Calculated properties

## methylated amorphous SiO2 (a model of SiOCH), with 2.8 Si-CH3 and 1.4 OH per nm², (benzene)(1,3-cyclohexadiene)ruthenium adsorbed on a full inhibitor layer of bis(dimethylamino)dimethylsilane (bound by SiMe2(NMe2)2 + H* → SiC4H12N* + C2H7N; 0.7 per nm²), 1.45 nm² cell
transition-state theory on r2SCAN+rVV10 results
remark: not checked against measurements; one patch of a glass that a learned potential made; the slab may have a lower form; with estimated vibrations
Arrhenius activation energy for molecular desorption (250 °C): 0.56 eV
log10 of the desorption prefactor of the molecularly adsorbed species in s⁻¹ at 250 °C: 17.9
log10[k_des,mol (s⁻¹)] at 150 °C: 11.3
log10[k_des,mol (s⁻¹)] at 250 °C: 12.6

## OH-terminated amorphous TiO₂ (4.1 OH nm⁻²), bis(tert-butylimido)bis(dimethylamido)molybdenum adsorbed, supercell area of 1.46 nm²
transition-state theory on r2SCAN+rVV10 results
remark: not checked against measurements; one patch of a glass that a learned potential made
Arrhenius activation energy for molecular desorption (250 °C): 1.69 eV
log10 of the desorption prefactor of the molecularly adsorbed species in s⁻¹ at 250 °C: 24.5
log10[k_des,mol (s⁻¹)] at 150 °C: 4.4
log10[k_des,mol (s⁻¹)] at 250 °C: 8.2
log10[k_des,mol (s⁻¹)] at 350 °C: 10.8
log10[k_des,mol (s⁻¹)] at 450 °C: 12.7

## clean Pt(111), tetrakis(tert-butoxo)hafnium adsorbed, supercell area of 1.67 nm²
transition-state theory on optB88-vdW//r2SCAN+rVV10 results
remark: not checked against measurements; its electronic state is in doubt
Arrhenius activation energy for molecular desorption (250 °C): 2.33 eV
log10[k_des,mol (s⁻¹)] at 150 °C: -5.5
log10[k_des,mol (s⁻¹)] at 250 °C: -0.2
log10[k_des,mol (s⁻¹)] at 350 °C: 3.4
log10[k_des,mol (s⁻¹)] at 450 °C: 6.0

## OH-terminated amorphous Al₂O₃ (7.2 OH nm⁻²), MoO2Cl2 adsorbed on a full inhibitor layer of butylphosphonic acid (bound by BuPO3H2 + OH* → PC4H10O3* + H2O; 5.4 per nm²), less one molecule per cell,, supercell area of 1.11 nm²
transition-state theory on rev-vdW-DF2//r2SCAN+rVV10 results
remark: not checked against measurements; one patch of a glass that a learned potential made; the reference layer relaxed to a lower form; the slab has a lower form; with estimated vibrations
Arrhenius activation energy for molecular desorption (400 °C): 0.81 eV
log10[k_des,mol (s⁻¹)] at 250 °C: 10.6
log10[k_des,mol (s⁻¹)] at 400 °C: 12.4

## clean Mo(110), pyridine adsorbed, supercell area of 1.12 nm²
transition-state theory on rev-vdW-DF2//r2SCAN+rVV10 results
remark: this method missed its lab check on desorption
Arrhenius activation energy for molecular desorption (250 °C): 2.88 eV
log10[k_des,mol (s⁻¹)] at 150 °C: -16.0
log10[k_des,mol (s⁻¹)] at 250 °C: -9.4
log10[k_des,mol (s⁻¹)] at 350 °C: -5.0
log10[k_des,mol (s⁻¹)] at 450 °C: -1.8

## clean Ru(0001), (cyclopentadienyl)tris(dimethylamido)hafnium adsorbed on a full inhibitor layer of ethanethiol (bound by EtSH → C2H5S* + ½ H2; 6.3 per nm²), less one molecule per cell,, supercell area of 1.57 nm²
transition-state theory on r2SCAN+rVV10 results
remark: not checked against measurements; with estimated vibrations
Arrhenius activation energy for molecular desorption (250 °C): 0.66 eV
log10 of the desorption prefactor of the molecularly adsorbed species in s⁻¹ at 250 °C: 19.1
log10[k_des,mol (s⁻¹)] at 150 °C: 11.2
log10[k_des,mol (s⁻¹)] at 250 °C: 12.7

## hydroxylated m-ZrO₂(1̄11) with 4.5 × 10¹⁴ bridging OH/cm², bis(cyclopentadienyl)ruthenium adsorbed, supercell area of 1.33 nm²
transition-state theory on ωB97M-V//r2SCAN+rVV10 results
remark: not checked against measurements
Arrhenius activation energy for molecular desorption (250 °C): 0.83 eV
log10[k_des,mol (s⁻¹)] at 150 °C: 6.7
log10[k_des,mol (s⁻¹)] at 250 °C: 8.6
log10[k_des,mol (s⁻¹)] at 350 °C: 9.9
log10[k_des,mol (s⁻¹)] at 450 °C: 10.8

## amorphous Si₂N₂O surface terminated with 1.7 NH₂, 3.4 OH and 3.4 NH groups per nm², tetrakis(ethylmethylamido)hafnium adsorbed, supercell area of 1.18 nm²
transition-state theory on optB88-vdW//r2SCAN+rVV10 results
remark: not checked against measurements; crowded by its periodic images; one patch of a glass that a learned potential made; the slab has a lower form
Arrhenius activation energy for molecular desorption (250 °C): 1.47 eV
log10[k_des,mol (s⁻¹)] at 150 °C: 4.8
log10[k_des,mol (s⁻¹)] at 250 °C: 8.2
log10[k_des,mol (s⁻¹)] at 350 °C: 10.5
log10[k_des,mol (s⁻¹)] at 450 °C: 12.1

## clean W(110), HfI4 adsorbed on a full inhibitor layer of butanal (bound by butanal → C4H7O* + ½ H2; 4.0 per nm²), less one molecule per cell,, supercell area of 1.48 nm²
transition-state theory on optB88-vdW//r2SCAN+rVV10 results
remark: not checked against measurements; with estimated vibrations
Arrhenius activation energy for molecular desorption (250 °C): 1.72 eV
log10[k_des,mol (s⁻¹)] at 150 °C: -1.7
log10[k_des,mol (s⁻¹)] at 250 °C: 2.2
log10[k_des,mol (s⁻¹)] at 350 °C: 4.9

## clean TiN(100), bis(ethylbenzene)molybdenum adsorbed on a full inhibitor layer of 3-hexyne (bound by hexyne → C6H9* + ½ H2; 2.8 per nm²), supercell area of 1.78 nm²
transition-state theory on r2SCAN+rVV10 results
remark: not checked against measurements; a structure isn't fully relaxed; its electronic state is in doubt; with estimated vibrations
Arrhenius activation energy for molecular desorption (250 °C): 0.68 eV
log10 of the desorption prefactor of the molecularly adsorbed species in s⁻¹ at 250 °C: 18.4
log10[k_des,mol (s⁻¹)] at 150 °C: 10.4
log10[k_des,mol (s⁻¹)] at 250 °C: 11.9
log10[k_des,mol (s⁻¹)] at 350 °C: 13.0

## β-Si₃N₄(0001) with 6.0 × 10¹⁴ cm⁻² OH and 6.0 × 10¹⁴ cm⁻² NH, bis(cyclopentadienyl)dimethylhafnium adsorbed, supercell area of 1.50 nm²
transition-state theory on HSE06-D3(BJ)//r2SCAN+rVV10 results
remark: not checked against measurements; the slab has a lower form
Arrhenius activation energy for molecular desorption (250 °C): 0.65 eV
log10[k_des,mol (s⁻¹)] at 150 °C: 9.8
log10[k_des,mol (s⁻¹)] at 250 °C: 11.3
log10[k_des,mol (s⁻¹)] at 350 °C: 12.3
log10[k_des,mol (s⁻¹)] at 450 °C: 13.0

## OH-terminated amorphous HfO₂ (6.7 OH nm⁻²), butyltrihydroxysilane adsorbed, supercell area of 1.19 nm²
transition-state theory on HSE06-D3(BJ)//r2SCAN+rVV10 results
remark: not checked against measurements; one patch of a glass that a learned potential made
Arrhenius activation energy for molecular desorption (250 °C): 1.93 eV
log10[k_des,mol (s⁻¹)] at 150 °C: -2.4
log10[k_des,mol (s⁻¹)] at 250 °C: 2.0
log10[k_des,mol (s⁻¹)] at 350 °C: 4.9
log10[k_des,mol (s⁻¹)] at 450 °C: 7.1

## model native oxide of Mo: a-MoO₃, 4.1 OH nm⁻², butanal adsorbed, supercell area of 1.46 nm²
transition-state theory on ωB97M-V//r2SCAN+rVV10 results
remark: not checked against measurements; one patch of a glass that a learned potential made
Arrhenius activation energy for molecular desorption (250 °C): 0.86 eV
log10[k_des,mol (s⁻¹)] at 150 °C: 7.2
log10[k_des,mol (s⁻¹)] at 250 °C: 9.2
log10[k_des,mol (s⁻¹)] at 350 °C: 10.5
log10[k_des,mol (s⁻¹)] at 450 °C: 11.4

## disordered RuO₂/Ru(0001) with 3.8 OH nm⁻², a stand-in for ruthenium's native oxide, HfCl4 adsorbed, supercell area of 1.57 nm²
transition-state theory on optB88-vdW//r2SCAN+rVV10 results
remark: not checked against measurements; includes a change of the surface's moments; its electronic state is in doubt; one patch of a glass that a learned potential made
Arrhenius activation energy for molecular desorption (250 °C): 1.80 eV
log10[k_des,mol (s⁻¹)] at 150 °C: -4.0
log10[k_des,mol (s⁻¹)] at 250 °C: 0.1
log10[k_des,mol (s⁻¹)] at 350 °C: 2.9
log10[k_des,mol (s⁻¹)] at 450 °C: 4.8

## AlN(0001) with θ(NH₂) = 0.75 and θ(NH₃) = 0.25 per top-layer Al atom, tricarbonyl(2,3-dimethylbutadiene)ruthenium adsorbed, supercell area of 1.00 nm²
transition-state theory on optB88-vdW//r2SCAN+rVV10 results
remark: not checked against measurements; the polar slab has an unscreened field
Arrhenius activation energy for molecular desorption (250 °C): 0.69 eV
log10[k_des,mol (s⁻¹)] at 150 °C: 9.7
log10[k_des,mol (s⁻¹)] at 250 °C: 11.3
log10[k_des,mol (s⁻¹)] at 350 °C: 12.3
log10[k_des,mol (s⁻¹)] at 450 °C: 13.1

## a-WO₃ with 4.1 OH/nm² (W native oxide model), MoCl5 adsorbed on a full inhibitor layer of bis(dimethylamino)dimethylsilane (bound by SiMe2(NMe2)2 + 2 H* → SiC4H13N* + C2H7N; 2.0 per nm²), supercell area of 1.46 nm²
transition-state theory on HSE06-D3(BJ)//r2SCAN+rVV10 results
remark: not checked against measurements; one patch of a glass that a learned potential made; other bonds change too; with estimated vibrations
Arrhenius activation energy for molecular desorption (400 °C): 0.67 eV
log10[k_des,mol (s⁻¹)] at 250 °C: 10.0
log10[k_des,mol (s⁻¹)] at 400 °C: 11.5
log10[k_des,mol (s⁻¹)] at 550 °C: 12.4

## clean Cu(111), trimethylaluminium adsorbed on a full inhibitor layer of acetic acid (bound by AcOH → C2H3O2* + ½ H2; 6.7 per nm²), less one molecule per cell,, supercell area of 1.48 nm²
transition-state theory on rev-vdW-DF2//r2SCAN+rVV10 results
remark: not checked against measurements; the inhibitors move aside, over an unknown barrier; with estimated vibrations
Arrhenius activation energy for molecular desorption (250 °C): 0.79 eV
log10[k_des,mol (s⁻¹)] at 150 °C: 7.9
log10[k_des,mol (s⁻¹)] at 250 °C: 9.8
log10[k_des,mol (s⁻¹)] at 350 °C: 11.0

## bare Pnma-NiSi(010) (b < a, c), butanethiol adsorbed, supercell area of 1.13 nm²
transition-state theory on rev-vdW-DF2//r2SCAN+rVV10 results
remark: not checked against measurements; the slab has a lower form
Arrhenius activation energy for molecular desorption (250 °C): 1.08 eV
log10[k_des,mol (s⁻¹)] at 150 °C: 4.6
log10[k_des,mol (s⁻¹)] at 250 °C: 7.1
log10[k_des,mol (s⁻¹)] at 350 °C: 8.8
log10[k_des,mol (s⁻¹)] at 450 °C: 10.0

## surface product of Ru(tmm)(CO)₃ + O-H* → O-Ru(CO)₃(tmm·H)* on a-Ta₂O₅ with 4.7 OH sites per square nanometer, H2 adsorbed, supercell area of 1.27 nm²
transition-state theory on HSE06-D3(BJ)//r2SCAN+rVV10 results
remark: not checked against measurements; one patch of a glass that a learned potential made; the slab has a lower form
Arrhenius activation energy for molecular desorption (250 °C): 0.23 eV
log10[k_des,mol (s⁻¹)] at 150 °C: 9.7
log10[k_des,mol (s⁻¹)] at 250 °C: 10.3
log10[k_des,mol (s⁻¹)] at 350 °C: 10.6
log10[k_des,mol (s⁻¹)] at 450 °C: 10.9

## clean Co(0001), MoO2Cl2 adsorbed on a full inhibitor layer of acetic acid (bound by AcOH → C2H3O2* + ½ H2; 6.8 per nm²), supercell area of 1.47 nm²
transition-state theory on rev-vdW-DF2//r2SCAN+rVV10 results
remark: not checked against measurements; the adsorbed precursor is ionized, so this holds only at about one per cell; with estimated vibrations
Arrhenius activation energy for molecular desorption (400 °C): 0.46 eV
log10[k_des,mol (s⁻¹)] at 250 °C: 12.0
log10[k_des,mol (s⁻¹)] at 400 °C: 13.0